Compound & Space group & System & Functional & Remark & Result \\
\hline
neutral Na atom interacting with a neutral Rh atom in vacuum & - & lowest electronic state found, head-on collision, by centre-of-mass energy & scalar-relativistic LDA & not checked against measurements & r_min at 1 eV 1.786 Å; r_min at 3 eV 1.643 Å; r_min at 10 eV 1.416 Å; r_min at 30 eV 1.198 Å; r_min at 100 eV 0.947 Å; r_min at 300 eV 0.711 Å \\
CuAu-I ordered In₀.₅Ga₀.₅As & P4̄m2, no. 115 & iridium replacing gallium, net spin 1 μB at charge +1 and 2 μB at charge 0 & HSE06 & the spin is unsure; such energies were too low in their lab check & vertical transition energy for radiative electron capture, initial charge state +1 0.08 eV; vertical excitation energy from the defect level to the CBM, initial charge state 0 0.38 eV; vertical PL energy, valence band hole captured by the defect at q = 0 0.25 eV; E_abs for hole photoemission to the valence band from q = +1 (vertical) 0.55 eV \\